Relaxed structures from a DFT study of acetic acid adsorbed on bare Ru(10-10)

They can include metastable forms and reference structures, such as a clean host or a free molecule. Learned potentials proposed many of the starting structures, and made any amorphous part.

A slab (C2H4O2Ru64), relaxed in r2SCAN+rVV10 with the first 32 atoms held:
72
Lattice="10.788 0 0 -5.394 8.5036 0 0 0 29" pbc="T T F"
Ru 0 1.063 5
Ru 2.697 1.063 5
Ru 5.394 1.063 5
Ru 8.091 1.063 5
Ru -2.697 5.315 5
Ru 0 5.315 5
Ru 2.697 5.315 5
Ru 5.394 5.315 5
Ru -1.349 3.189 5.779
Ru 1.349 3.189 5.779
Ru 4.045 3.189 5.779
Ru 6.743 3.189 5.779
Ru -4.045 7.441 5.779
Ru -1.349 7.441 5.779
Ru 1.349 7.441 5.779
Ru 4.045 7.441 5.779
Ru 1.349 1.063 7.336
Ru 4.045 1.063 7.336
Ru 6.743 1.063 7.336
Ru 9.44 1.063 7.336
Ru -1.349 5.315 7.336
Ru 1.349 5.315 7.336
Ru 4.045 5.315 7.336
Ru 6.743 5.315 7.336
Ru 0 3.189 8.114
Ru 2.697 3.189 8.114
Ru 5.394 3.189 8.114
Ru 8.091 3.189 8.114
Ru -2.697 7.441 8.114
Ru 0 7.441 8.114
Ru 2.697 7.441 8.114
Ru 5.394 7.441 8.114
Ru -0.003 1.061 9.706
Ru 2.694 1.054 9.701
Ru 5.388 1.054 9.707
Ru 8.085 1.06 9.704
Ru -2.698 5.323 9.701
Ru -0.001 5.321 9.708
Ru 2.697 5.318 9.704
Ru 5.397 5.317 9.706
Ru -1.353 3.187 10.46
Ru 1.349 3.192 10.461
Ru 4.043 3.19 10.463
Ru 6.741 3.192 10.468
Ru -4.042 7.446 10.466
Ru -1.358 7.438 10.491
Ru 1.351 7.44 10.484
Ru 4.043 7.443 10.487
Ru 1.33 1.078 12.002
Ru 4.036 1.073 12.002
Ru 6.741 1.062 12.018
Ru 9.433 1.069 12.016
Ru -1.339 5.291 11.999
Ru 1.355 5.316 12.012
Ru 4.046 5.308 12.018
Ru 6.753 5.33 12.013
Ru -0.002 3.193 12.683
Ru 2.696 3.17 12.678
Ru 5.394 3.186 12.677
Ru 8.081 3.199 12.676
Ru 0.006 7.442 12.715
Ru 2.718 7.439 12.694
Ru 5.37 7.436 12.686
Ru -2.686 7.436 12.804
C -1.94 7.038 14.747
O -2.775 8.023 14.779
O -0.537 7.459 14.861
H -0.573 8.412 15.051
H -1.421 5.018 15.228
H -3.154 5.4 15.338
C -2.148 5.775 15.523
H -2.025 5.991 16.589

A slab (C2H4O2Ru64), relaxed in r2SCAN+rVV10 with the first 32 atoms held:
72
Lattice="10.788 0 0 -5.394 8.5036 0 0 0 29" pbc="T T F"
Ru 0 1.063 5
Ru 2.697 1.063 5
Ru 5.394 1.063 5
Ru 8.091 1.063 5
Ru -2.697 5.315 5
Ru 0 5.315 5
Ru 2.697 5.315 5
Ru 5.394 5.315 5
Ru -1.349 3.189 5.779
Ru 1.349 3.189 5.779
Ru 4.045 3.189 5.779
Ru 6.743 3.189 5.779
Ru -4.045 7.441 5.779
Ru -1.349 7.441 5.779
Ru 1.349 7.441 5.779
Ru 4.045 7.441 5.779
Ru 1.349 1.063 7.336
Ru 4.045 1.063 7.336
Ru 6.743 1.063 7.336
Ru 9.44 1.063 7.336
Ru -1.349 5.315 7.336
Ru 1.349 5.315 7.336
Ru 4.045 5.315 7.336
Ru 6.743 5.315 7.336
Ru 0 3.189 8.114
Ru 2.697 3.189 8.114
Ru 5.394 3.189 8.114
Ru 8.091 3.189 8.114
Ru -2.697 7.441 8.114
Ru 0 7.441 8.114
Ru 2.697 7.441 8.114
Ru 5.394 7.441 8.114
Ru 0 1.065 9.704
Ru 2.699 1.063 9.706
Ru 5.394 1.069 9.706
Ru 8.089 1.063 9.705
Ru -2.698 5.316 9.705
Ru 0 5.311 9.702
Ru 2.699 5.316 9.705
Ru 5.394 5.308 9.705
Ru -1.356 3.189 10.478
Ru 1.356 3.189 10.479
Ru 4.045 3.19 10.477
Ru 6.744 3.19 10.477
Ru -4.048 7.442 10.468
Ru -1.346 7.441 10.468
Ru 1.346 7.441 10.468
Ru 4.049 7.442 10.468
Ru 1.345 1.059 12.019
Ru 4.042 1.065 12.017
Ru 6.745 1.066 12.018
Ru 9.443 1.059 12.019
Ru -1.347 5.318 12.016
Ru 1.347 5.318 12.017
Ru 4.044 5.318 12.012
Ru 6.743 5.317 12.012
Ru 0 3.187 12.685
Ru 2.674 3.193 12.686
Ru 5.394 3.183 12.743
Ru 8.114 3.192 12.687
Ru -2.695 7.443 12.685
Ru 0.001 7.434 12.68
Ru 2.695 7.444 12.685
Ru 5.394 7.432 12.686
H 5.405 1.015 14.431
O 5.377 3.326 14.862
O 5.399 1.149 15.426
C 5.376 2.424 15.709
C 5.335 2.734 17.165
H 5.426 3.804 17.32
H 4.388 2.377 17.575
H 6.133 2.198 17.678

A slab (C2H4O2Ru64), relaxed in r2SCAN+rVV10 with the first 32 atoms held:
72
Lattice="10.788 0 0 -5.394 8.5036 0 0 0 29" pbc="T T F"
Ru 0 1.063 5
Ru 2.697 1.063 5
Ru 5.394 1.063 5
Ru 8.091 1.063 5
Ru -2.697 5.315 5
Ru 0 5.315 5
Ru 2.697 5.315 5
Ru 5.394 5.315 5
Ru -1.349 3.189 5.779
Ru 1.349 3.189 5.779
Ru 4.045 3.189 5.779
Ru 6.743 3.189 5.779
Ru -4.045 7.441 5.779
Ru -1.349 7.441 5.779
Ru 1.349 7.441 5.779
Ru 4.045 7.441 5.779
Ru 1.349 1.063 7.336
Ru 4.045 1.063 7.336
Ru 6.743 1.063 7.336
Ru 9.44 1.063 7.336
Ru -1.349 5.315 7.336
Ru 1.349 5.315 7.336
Ru 4.045 5.315 7.336
Ru 6.743 5.315 7.336
Ru 0 3.189 8.114
Ru 2.697 3.189 8.114
Ru 5.394 3.189 8.114
Ru 8.091 3.189 8.114
Ru -2.697 7.441 8.114
Ru 0 7.441 8.114
Ru 2.697 7.441 8.114
Ru 5.394 7.441 8.114
Ru 0.001 1.057 9.701
Ru 2.696 1.063 9.707
Ru 5.396 1.061 9.706
Ru 8.091 1.064 9.703
Ru -2.699 5.314 9.706
Ru 0 5.319 9.701
Ru 2.698 5.314 9.705
Ru 5.394 5.321 9.704
Ru -1.346 3.189 10.467
Ru 1.346 3.19 10.468
Ru 4.049 3.19 10.469
Ru 6.739 3.189 10.469
Ru -4.047 7.442 10.479
Ru -1.356 7.441 10.482
Ru 1.354 7.44 10.477
Ru 4.043 7.441 10.477
Ru 1.356 1.068 12.012
Ru 4.051 1.069 12.019
Ru 6.74 1.067 12.02
Ru 9.439 1.061 12.008
Ru -1.344 5.308 12.018
Ru 1.343 5.308 12.017
Ru 4.047 5.319 12.016
Ru 6.744 5.313 12.012
Ru 0 3.182 12.688
Ru 2.697 3.189 12.686
Ru 5.395 3.197 12.687
Ru 8.094 3.189 12.685
Ru -2.677 7.438 12.684
Ru 0.008 7.443 12.685
Ru 2.673 7.432 12.688
Ru 5.392 7.447 12.745
H 9.373 0.562 14.493
O 5.668 7.47 14.85
O 9.563 0.525 15.477
C 5.13 8.172 15.715
C 5.569 8.114 17.136
H 0.823 0.47 17.326
H 6.129 7.201 17.314
H 4.713 8.191 17.804

A slab (C2H4O2Ru64), relaxed in r2SCAN+rVV10 with the first 32 atoms held:
72
Lattice="10.788 0 0 -5.394 8.5036 0 0 0 29" pbc="T T F"
Ru 0 1.063 5
Ru 2.697 1.063 5
Ru 5.394 1.063 5
Ru 8.091 1.063 5
Ru -2.697 5.315 5
Ru 0 5.315 5
Ru 2.697 5.315 5
Ru 5.394 5.315 5
Ru -1.349 3.189 5.779
Ru 1.349 3.189 5.779
Ru 4.045 3.189 5.779
Ru 6.743 3.189 5.779
Ru -4.045 7.441 5.779
Ru -1.349 7.441 5.779
Ru 1.349 7.441 5.779
Ru 4.045 7.441 5.779
Ru 1.349 1.063 7.336
Ru 4.045 1.063 7.336
Ru 6.743 1.063 7.336
Ru 9.44 1.063 7.336
Ru -1.349 5.315 7.336
Ru 1.349 5.315 7.336
Ru 4.045 5.315 7.336
Ru 6.743 5.315 7.336
Ru 0 3.189 8.114
Ru 2.697 3.189 8.114
Ru 5.394 3.189 8.114
Ru 8.091 3.189 8.114
Ru -2.697 7.441 8.114
Ru 0 7.441 8.114
Ru 2.697 7.441 8.114
Ru 5.394 7.441 8.114
Ru 0.001 1.06 9.7
Ru 2.702 1.07 9.698
Ru 5.394 1.065 9.701
Ru 8.095 1.06 9.695
Ru -2.696 5.315 9.702
Ru 0.011 5.316 9.711
Ru 2.699 5.315 9.698
Ru 5.399 5.316 9.695
Ru -1.35 3.184 10.468
Ru 1.354 3.187 10.467
Ru 4.048 3.211 10.489
Ru 6.741 3.185 10.473
Ru -4.043 7.441 10.474
Ru -1.35 7.445 10.471
Ru 1.36 7.445 10.468
Ru 4.043 7.423 10.484
Ru 6.75 1.04 12.002
Ru 9.435 1.039 12.002
Ru 1.356 1.085 12.007
Ru 4.041 1.086 12.009
Ru -1.365 5.311 12.015
Ru 1.311 5.314 11.979
Ru 6.744 5.309 12.007
Ru 4.031 5.313 12.098
Ru -0.028 3.18 12.681
Ru 5.445 3.161 12.706
Ru 8.1 3.176 12.678
Ru -0.033 7.442 12.683
Ru -2.685 7.452 12.679
Ru 5.457 7.461 12.697
Ru 2.678 3.166 12.764
Ru 2.693 7.484 12.774
C 3.69 5.428 14.244
O 2.903 6.502 14.478
O 2.859 4.2 14.604
H 1.994 4.566 14.852
H 5.566 6.188 14.982
H 5.43 4.431 15.078
C 4.87 5.367 15.191
H 4.513 5.454 16.222

A slab (C2H4O2Ru64), relaxed in rev-vdW-DF2 with the first 32 atoms held:
72
Lattice="10.8452 0 0 -5.4226 8.5487 0 0 0 29.1537" pbc="T T F"
Ru 0 1.069 5.027
Ru 2.711 1.069 5.027
Ru 5.423 1.069 5.027
Ru 8.134 1.069 5.027
Ru -2.711 5.343 5.027
Ru 0 5.343 5.027
Ru 2.711 5.343 5.027
Ru 5.423 5.343 5.027
Ru -1.356 3.206 5.81
Ru 1.356 3.206 5.81
Ru 4.066 3.206 5.81
Ru 6.779 3.206 5.81
Ru -4.066 7.48 5.81
Ru -1.356 7.48 5.81
Ru 1.356 7.48 5.81
Ru 4.066 7.48 5.81
Ru 1.356 1.069 7.375
Ru 4.066 1.069 7.375
Ru 6.779 1.069 7.375
Ru 9.49 1.069 7.375
Ru -1.356 5.343 7.375
Ru 1.356 5.343 7.375
Ru 4.066 5.343 7.375
Ru 6.779 5.343 7.375
Ru 0 3.206 8.157
Ru 2.711 3.206 8.157
Ru 5.423 3.206 8.157
Ru 8.134 3.206 8.157
Ru -2.711 7.48 8.157
Ru 0 7.48 8.157
Ru 2.711 7.48 8.157
Ru 5.423 7.48 8.157
Ru 2.708 1.061 9.748
Ru 8.128 1.066 9.75
Ru -2.712 5.351 9.748
Ru -0.002 1.066 9.752
Ru 5.417 1.06 9.753
Ru -0.002 5.349 9.754
Ru 2.711 5.346 9.75
Ru 5.426 5.346 9.753
Ru -1.36 3.204 10.51
Ru 1.356 3.209 10.511
Ru 4.065 3.207 10.513
Ru 6.776 3.209 10.518
Ru -4.062 7.485 10.519
Ru -1.367 7.478 10.545
Ru 1.356 7.479 10.535
Ru 4.065 7.482 10.536
Ru 1.337 1.085 12.06
Ru 4.058 1.08 12.06
Ru 6.778 1.067 12.077
Ru 9.484 1.076 12.074
Ru -1.347 5.318 12.057
Ru 1.362 5.344 12.071
Ru 4.067 5.335 12.077
Ru 6.789 5.358 12.072
Ru -0.002 3.21 12.75
Ru 2.71 3.189 12.744
Ru 5.423 3.204 12.744
Ru 8.125 3.214 12.741
Ru 0.007 7.48 12.779
Ru 2.733 7.48 12.758
Ru 5.396 7.475 12.751
Ru -2.701 7.476 12.869
C -1.955 7.075 14.822
O -0.538 7.494 14.935
O -2.789 8.073 14.851
H -0.574 8.456 15.135
H -1.44 5.048 15.327
H -3.183 5.44 15.431
C -2.17 5.817 15.614
H -2.047 6.043 16.687

A slab (C2H4O2Ru64), relaxed in vdW-DF2 with the first 32 atoms held:
72
Lattice="11.1785 0 0 -5.5893 8.8114 0 0 0 30.0498" pbc="T T F"
Ru 0 1.101 5.181
Ru 2.795 1.101 5.181
Ru 5.589 1.101 5.181
Ru 8.384 1.101 5.181
Ru -2.795 5.507 5.181
Ru 0 5.507 5.181
Ru 2.795 5.507 5.181
Ru 5.589 5.507 5.181
Ru -1.398 3.304 5.988
Ru 1.398 3.304 5.988
Ru 4.191 3.304 5.988
Ru 6.987 3.304 5.988
Ru -4.191 7.71 5.988
Ru -1.398 7.71 5.988
Ru 1.398 7.71 5.988
Ru 4.191 7.71 5.988
Ru 1.398 1.101 7.602
Ru 4.191 1.101 7.602
Ru 6.987 1.101 7.602
Ru 9.782 1.101 7.602
Ru -1.398 5.507 7.602
Ru 1.398 5.507 7.602
Ru 4.191 5.507 7.602
Ru 6.987 5.507 7.602
Ru 0 3.304 8.408
Ru 2.795 3.304 8.408
Ru 5.589 3.304 8.408
Ru 8.384 3.304 8.408
Ru -2.795 7.71 8.408
Ru 0 7.71 8.408
Ru 2.795 7.71 8.408
Ru 5.589 7.71 8.408
Ru 8.377 1.097 10.05
Ru -2.796 5.517 10.049
Ru -0.002 1.097 10.052
Ru 2.791 1.092 10.05
Ru 5.582 1.091 10.055
Ru -0.004 5.514 10.056
Ru 2.793 5.512 10.05
Ru 5.593 5.51 10.054
Ru -1.402 3.301 10.829
Ru 1.397 3.308 10.831
Ru 4.189 3.306 10.832
Ru 6.984 3.307 10.839
Ru -4.185 7.716 10.843
Ru -1.412 7.707 10.877
Ru 1.396 7.709 10.862
Ru 4.189 7.712 10.858
Ru 1.376 1.12 12.436
Ru 4.185 1.116 12.437
Ru -1.39 5.475 12.433
Ru 1.406 5.507 12.45
Ru 6.987 1.101 12.456
Ru 9.777 1.109 12.454
Ru 4.19 5.497 12.457
Ru 6.998 5.523 12.451
Ru -0.002 3.311 13.141
Ru 2.793 3.285 13.135
Ru 5.591 3.303 13.134
Ru 8.374 3.311 13.131
Ru 2.822 7.711 13.148
Ru 5.559 7.702 13.139
Ru 0.016 7.709 13.172
Ru -2.783 7.709 13.277
C -2.072 7.321 15.311
O -2.859 8.348 15.33
O -0.592 7.679 15.399
H -0.573 8.619 15.669
H -1.622 5.282 15.859
H -3.34 5.729 15.975
C -2.318 6.074 16.133
H -2.179 6.317 17.192
